r2SCAN meta-GGA run on AcVO4 (I4_1/a, No. 88) finished: lattice thermal conductivity in its best direction at 600 K by the Boltzmann equation in r2SCAN = 2.34 W/(m K)